Relaxed structures from a DFT study of Pt(CH2)(CH3)2Cp adsorbed on Pt(111)

They can include metastable forms and reference structures, such as a clean host or a free molecule. Learned potentials proposed many of the starting structures, and made any amorphous part.

A slab (C8H13Pt77), relaxed in rev-vdW-DF2 with the first 38 atoms held:
98
Lattice="12.1874 0 0 -6.0937 10.5546 0 0 0 25" pbc="T T F"
Pt 0 0 6
Pt 4.811 0.555 6
Pt 9.622 1.111 6
Pt 2.245 1.667 6
Pt 7.056 2.222 6
Pt -0.321 2.777 6
Pt 4.49 3.333 6
Pt 9.301 3.889 6
Pt 1.924 4.444 6
Pt 6.735 5 6
Pt -0.641 5.555 6
Pt 4.169 6.111 6
Pt -3.207 6.666 6
Pt 1.604 7.222 6
Pt 6.414 7.777 6
Pt -0.962 8.333 6
Pt 3.849 8.888 6
Pt -3.528 9.444 6
Pt 1.283 9.999 6
Pt 3.207 0.37 8.283
Pt 8.018 0.926 8.283
Pt 0.641 1.481 8.283
Pt 5.452 2.037 8.283
Pt 10.263 2.592 8.283
Pt 2.886 3.148 8.283
Pt 7.697 3.703 8.283
Pt 0.321 4.259 8.283
Pt 5.132 4.814 8.283
Pt -2.245 5.37 8.283
Pt 2.566 5.925 8.283
Pt 7.377 6.481 8.283
Pt 0 7.036 8.283
Pt 4.811 7.592 8.283
Pt -2.566 8.147 8.283
Pt 2.245 8.703 8.283
Pt -5.132 9.258 8.283
Pt -0.321 9.814 8.283
Pt 4.49 10.369 8.283
Pt 6.419 0.722 10.524
Pt 8.662 2.381 10.541
Pt 6.082 3.492 10.526
Pt 8.333 5.158 10.529
Pt 5.759 6.27 10.538
Pt -1.605 6.827 10.526
Pt -4.18 7.943 10.525
Pt 0.649 8.491 10.534
Pt -1.915 9.604 10.532
Pt 1.634 0.191 10.562
Pt 11.23 1.306 10.566
Pt 3.827 1.831 10.577
Pt 1.285 2.935 10.588
Pt -1.278 4.048 10.551
Pt 3.495 4.615 10.571
Pt 0.976 5.706 10.561
Pt 3.221 7.426 10.604
Pt 5.443 9.061 10.563
Pt 2.909 10.167 10.573
Pt 4.852 0.498 12.827
Pt 7.067 2.181 12.838
Pt 4.535 3.3 12.805
Pt 9.267 3.87 12.838
Pt 6.731 4.96 12.832
Pt -0.684 5.551 12.819
Pt 4.169 6.047 12.84
Pt -3.218 6.615 12.83
Pt 1.57 7.168 12.837
Pt 6.425 7.718 12.824
Pt -0.961 8.29 12.835
Pt -3.498 9.344 12.815
Pt 1.264 9.969 12.812
Pt -6.035 10.532 12.754
Pt 9.601 1.101 12.88
Pt -0.383 2.783 12.938
Pt 2.295 1.552 13.026
Pt 1.868 4.397 12.963
Pt 3.815 8.807 13.05
C 1.493 3.612 14.899
C 2.471 2.5 14.996
C 0.134 2.943 14.974
C 3.514 8.929 15.049
Pt 4.903 10.464 15.024
C 1.779 1.262 15.187
H 3.518 2.663 15.262
H 2.499 9.243 15.332
H 2.276 0.357 15.541
C 0.344 1.539 15.481
H -0.661 3.527 15.453
H 1.653 4.498 15.532
H 3.838 8.029 15.59
H 6.457 8.598 15.924
H 9.795 1.868 16.248
C 5.909 9.369 16.488
C 9.929 0.829 16.578
H 0.177 1.488 16.571
H 8.953 0.346 16.704
H -5.583 10.015 17.039
H 5.204 8.904 17.188
H 10.494 0.786 17.519

A slab (C8H13Pt77), relaxed in rev-vdW-DF2 with the first 38 atoms held:
98
Lattice="12.1874 0 0 -6.0937 10.5546 0 0 0 25" pbc="T T F"
Pt 0 0 6
Pt 4.811 0.555 6
Pt 9.622 1.111 6
Pt 2.245 1.667 6
Pt 7.056 2.222 6
Pt -0.321 2.777 6
Pt 4.49 3.333 6
Pt 9.301 3.889 6
Pt 1.924 4.444 6
Pt 6.735 5 6
Pt -0.641 5.555 6
Pt 4.169 6.111 6
Pt -3.207 6.666 6
Pt 1.604 7.222 6
Pt 6.414 7.777 6
Pt -0.962 8.333 6
Pt 3.849 8.888 6
Pt -3.528 9.444 6
Pt 1.283 9.999 6
Pt 3.207 0.37 8.283
Pt 8.018 0.926 8.283
Pt 0.641 1.481 8.283
Pt 5.452 2.037 8.283
Pt 10.263 2.592 8.283
Pt 2.886 3.148 8.283
Pt 7.697 3.703 8.283
Pt 0.321 4.259 8.283
Pt 5.132 4.814 8.283
Pt -2.245 5.37 8.283
Pt 2.566 5.925 8.283
Pt 7.377 6.481 8.283
Pt 0 7.036 8.283
Pt 4.811 7.592 8.283
Pt -2.566 8.147 8.283
Pt 2.245 8.703 8.283
Pt -5.132 9.258 8.283
Pt -0.321 9.814 8.283
Pt 4.49 10.369 8.283
Pt 1.587 0.178 10.513
Pt 6.431 0.713 10.534
Pt 11.202 1.296 10.532
Pt 3.838 1.841 10.513
Pt 8.649 2.395 10.534
Pt 1.265 2.97 10.52
Pt 6.087 3.502 10.534
Pt -1.287 4.091 10.533
Pt 3.518 4.638 10.543
Pt 8.341 5.183 10.523
Pt 5.757 6.286 10.537
Pt -4.17 7.955 10.515
Pt 0.969 5.777 10.598
Pt -1.583 6.883 10.595
Pt 3.189 7.408 10.577
Pt 5.412 9.064 10.57
Pt -1.899 9.607 10.556
Pt 2.884 10.141 10.611
Pt 0.646 8.49 10.684
Pt -0.007 0.037 12.818
Pt 4.741 0.636 12.772
Pt 9.601 1.154 12.84
Pt 2.207 1.673 12.816
Pt -0.356 2.775 12.833
Pt 4.468 3.333 12.82
Pt 9.276 3.884 12.835
Pt 1.881 4.387 12.805
Pt 6.744 4.977 12.818
Pt -0.681 5.513 12.848
Pt 4.209 6.057 12.848
Pt -3.238 6.628 12.825
Pt 6.468 7.774 12.781
Pt -3.579 9.471 12.789
Pt 7.04 2.247 12.854
Pt 1.226 10.077 12.902
Pt 3.858 8.932 12.994
Pt 1.583 7.217 13.067
Pt -1.07 8.298 13.076
C 3.967 6.518 14.873
C 2.489 6.536 15.015
C 4.391 7.942 14.956
C 2.045 7.894 15.095
C -1.309 8.317 15.079
C 3.233 8.78 15.056
Pt -0.526 10.17 15.067
H 5.394 8.235 15.271
H 1.929 5.676 15.384
H 4.538 5.772 15.437
H -2.346 8.31 15.439
H 3.227 9.779 15.492
H 3.062 0.027 15.64
H -0.683 7.575 15.596
H 1.133 8.217 15.589
C 3.967 0.268 16.217
H 7.139 1.217 16.257
H 4.07 1.356 16.324
C 6.689 0.29 16.654
H 1.386 10.112 16.869
H -2.14 10.336 17.201
H 6.117 0.506 17.564

A slab (C8H13Pt77), relaxed in rev-vdW-DF2 with the first 38 atoms held:
98
Lattice="12.1874 0 0 -6.0937 10.5546 0 0 0 25" pbc="T T F"
Pt 0 0 6
Pt 4.811 0.555 6
Pt 9.622 1.111 6
Pt 2.245 1.667 6
Pt 7.056 2.222 6
Pt -0.321 2.777 6
Pt 4.49 3.333 6
Pt 9.301 3.889 6
Pt 1.924 4.444 6
Pt 6.735 5 6
Pt -0.641 5.555 6
Pt 4.169 6.111 6
Pt -3.207 6.666 6
Pt 1.604 7.222 6
Pt 6.414 7.777 6
Pt -0.962 8.333 6
Pt 3.849 8.888 6
Pt -3.528 9.444 6
Pt 1.283 9.999 6
Pt 3.207 0.37 8.283
Pt 8.018 0.926 8.283
Pt 0.641 1.481 8.283
Pt 5.452 2.037 8.283
Pt 10.263 2.592 8.283
Pt 2.886 3.148 8.283
Pt 7.697 3.703 8.283
Pt 0.321 4.259 8.283
Pt 5.132 4.814 8.283
Pt -2.245 5.37 8.283
Pt 2.566 5.925 8.283
Pt 7.377 6.481 8.283
Pt 0 7.036 8.283
Pt 4.811 7.592 8.283
Pt -2.566 8.147 8.283
Pt 2.245 8.703 8.283
Pt -5.132 9.258 8.283
Pt -0.321 9.814 8.283
Pt 4.49 10.369 8.283
Pt 1.619 0.192 10.536
Pt 11.223 1.291 10.529
Pt 8.638 2.398 10.544
Pt 1.293 2.945 10.531
Pt -1.304 4.058 10.529
Pt 0.96 5.716 10.529
Pt -1.612 6.833 10.515
Pt 3.22 7.367 10.545
Pt -4.162 7.948 10.517
Pt 0.642 8.5 10.521
Pt 5.457 9.063 10.519
Pt 2.893 10.175 10.509
Pt 6.415 0.757 10.556
Pt 3.541 4.592 10.59
Pt 8.296 5.158 10.589
Pt 5.776 6.253 10.573
Pt -1.907 9.656 10.565
Pt 3.898 1.87 10.654
Pt 6.08 3.525 10.674
Pt 12.175 0.006 12.828
Pt 9.63 1.092 12.834
Pt 2.221 1.652 12.843
Pt -0.331 2.755 12.83
Pt 9.323 3.838 12.844
Pt 1.856 4.429 12.822
Pt -0.66 5.512 12.831
Pt -3.187 6.643 12.818
Pt 1.586 7.198 12.822
Pt 6.409 7.819 12.768
Pt -0.959 8.218 12.813
Pt 3.845 8.9 12.811
Pt -3.576 9.401 12.808
Pt 1.333 9.953 12.773
Pt 4.788 0.382 12.917
Pt 7.082 2.181 12.889
Pt 4.13 6.162 12.885
Pt 4.379 3.416 13.143
Pt 6.784 4.987 13.075
C -1.038 10.298 14.834
C 4.633 5.83 14.873
C 6.115 5.973 14.94
Pt 5.441 1.796 15.061
C 4.374 4.373 15.12
H 6.6 6.937 15.129
H -0.163 9.681 15.084
C 6.714 4.71 15.254
H -1.952 9.938 15.325
H 4.03 6.552 15.444
H 3.414 4.117 15.577
H 7.734 4.618 15.633
C 5.621 3.798 15.724
H 3.09 1.449 16.146
H 7.847 1.813 16.056
H 7.057 0.272 16.547
C 6.933 1.358 16.462
C 4.063 1.589 16.638
H 5.621 3.755 16.828
H 4.308 0.719 17.26
H 4.057 2.495 17.256
H 6.682 1.788 17.44

A slab (C8H13Pt77), relaxed in rev-vdW-DF2 with the first 38 atoms held:
98
Lattice="12.1874 0 0 -6.0937 10.5546 0 0 0 25" pbc="T T F"
Pt 0 0 6
Pt 4.811 0.555 6
Pt 9.622 1.111 6
Pt 2.245 1.667 6
Pt 7.056 2.222 6
Pt -0.321 2.777 6
Pt 4.49 3.333 6
Pt 9.301 3.889 6
Pt 1.924 4.444 6
Pt 6.735 5 6
Pt -0.641 5.555 6
Pt 4.169 6.111 6
Pt -3.207 6.666 6
Pt 1.604 7.222 6
Pt 6.414 7.777 6
Pt -0.962 8.333 6
Pt 3.849 8.888 6
Pt -3.528 9.444 6
Pt 1.283 9.999 6
Pt 3.207 0.37 8.283
Pt 8.018 0.926 8.283
Pt 0.641 1.481 8.283
Pt 5.452 2.037 8.283
Pt 10.263 2.592 8.283
Pt 2.886 3.148 8.283
Pt 7.697 3.703 8.283
Pt 0.321 4.259 8.283
Pt 5.132 4.814 8.283
Pt -2.245 5.37 8.283
Pt 2.566 5.925 8.283
Pt 7.377 6.481 8.283
Pt 0 7.036 8.283
Pt 4.811 7.592 8.283
Pt -2.566 8.147 8.283
Pt 2.245 8.703 8.283
Pt -5.132 9.258 8.283
Pt -0.321 9.814 8.283
Pt 4.49 10.369 8.283
Pt 6.413 0.748 10.53
Pt 11.227 1.29 10.518
Pt 8.635 2.401 10.525
Pt -1.28 4.069 10.514
Pt 3.201 7.394 10.525
Pt -4.162 7.957 10.545
Pt 0.63 8.494 10.529
Pt 5.453 9.067 10.512
Pt -1.918 9.628 10.535
Pt 2.879 10.172 10.526
Pt 1.63 0.211 10.55
Pt 3.877 1.877 10.579
Pt 1.318 2.976 10.579
Pt 8.316 5.179 10.557
Pt 0.987 5.704 10.579
Pt 5.764 6.274 10.564
Pt -1.626 6.837 10.554
Pt 6.059 3.553 10.68
Pt 3.521 4.611 10.65
Pt 4.85 0.495 12.821
Pt 9.621 1.075 12.824
Pt -0.351 2.734 12.772
Pt 9.347 3.818 12.786
Pt -0.645 5.558 12.811
Pt 4.158 6.159 12.836
Pt 1.601 7.252 12.829
Pt 6.391 7.83 12.785
Pt -0.955 8.309 12.84
Pt 3.842 8.893 12.826
Pt -3.517 9.433 12.824
Pt 1.295 9.982 12.826
Pt 6.094 10.544 12.808
Pt 2.267 1.622 12.892
Pt 7.086 2.172 12.856
Pt -3.163 6.67 12.935
Pt 6.837 4.992 13.008
Pt 4.535 3.241 13.13
Pt 1.903 4.474 13.071
C 7.962 5.917 14.487
C 2.377 2.22 14.889
C 1.452 3.383 14.964
C 3.753 2.795 15.087
Pt 5.16 5.221 15.122
H 8.513 5.194 15.105
H 7.483 6.701 15.093
H 0.382 3.263 15.159
C 2.18 4.585 15.234
H 2.108 1.321 15.462
H 4.483 2.138 15.573
H 1.706 5.491 15.617
C 3.544 4.162 15.709
H 3.87 7.276 16.051
H 6.704 3.443 16.248
C 4.722 6.718 16.464
H 5.6 7.379 16.528
C 6.229 4.339 16.675
H 3.54 4.132 16.817
H 6.994 5.042 17.033
H 5.569 4.064 17.51
H 4.484 6.32 17.461
